Simulation summary

| formula | space group | method | heat of formation [eV atom⁻¹] |
|---|---|---|---|
| LaAu2Si2 | I4/mmm | r²SCAN | -0.6 |